{"formula": "Na3Au2Bi3", "sg": "Cmcm", "xc": "DFT-r2SCAN", "K_0 [GPa]": 35}
{"formula": "KPd5Sb3", "sg": "Cmcm", "xc": "DFT-r2SCAN", "K_0 [GPa]": 87}
{"formula": "Ce3Ni6Si2", "sg": "Im-3m", "xc": "DFT-r2SCAN", "K_0 [GPa]": 107}
{"formula": "V2As4O15", "sg": "P2_1", "xc": "DFT-r2SCAN", "K_0 [GPa]": 36}
{"formula": "TiNb12Sn3", "sg": "Pmmm", "xc": "DFT-r2SCAN", "K_0 [GPa]": 169}
{"formula": "Zr3P", "sg": "P4_2/n", "xc": "DFT-r2SCAN", "K_0 [GPa]": 129}
{"formula": "TiNbFe4", "sg": "P-3m1", "xc": "DFT-PBEsol", "K_0 [GPa]": 225}
{"formula": "Mg2Rh", "sg": "I4/mmm", "xc": "r²SCAN+rVV10", "K_0 [GPa]": 75}
{"formula": "Ni7GaSi16", "sg": "Fm-3m", "xc": "DFT-r2SCAN", "K_0 [GPa]": 146}
{"formula": "Cs2GeI4", "sg": "I4/mmm", "xc": "r²SCAN+rVV10", "K_0 [GPa]": 16}
{"formula": "Fe13Ir3", "sg": "Pm-3m", "xc": "DFT-r2SCAN", "K_0 [GPa]": 211}
{"formula": "PbGe3S4", "sg": "Pm", "xc": "r²SCAN+rVV10", "K_0 [GPa]": 33}
{"formula": "Rb2Bi3", "sg": "Immm", "xc": "DFT-r2SCAN", "K_0 [GPa]": 23}
{"formula": "Ba5OS4", "sg": "I4", "xc": "DFT-r2SCAN", "K_0 [GPa]": 43}
{"formula": "MnFe7", "sg": "I4/mmm", "xc": "DFT-r2SCAN", "K_0 [GPa]": 157}
{"formula": "chalcopyrite AgAlS2", "sg": "I-42d", "xc": "DFT-r2SCAN", "K_0 [GPa]": 70}